Task: estimate the r2SCAN result for fcc Pr (space group Fm-3m).
Answer: interband ε2 (3 eV) 12 and interband ε2 (5 eV) 2.4

Task: estimate the r2SCAN result for intermetallic HfFeCoIn (space group F-43m, No. 216).
Answer: volume 16 Å³/atom